Computed values

[MS1] Sc3VO4Cl4 in Fmm2: maximum spin magnetic moment on a single atom = 1.856 μ_B
[SCAN0] Ba2CuNiO4 in C2/m, -3% biaxial strain in (001), no Poisson relaxation: maximum spin magnetic moment on a single atom = 0.674 μ_B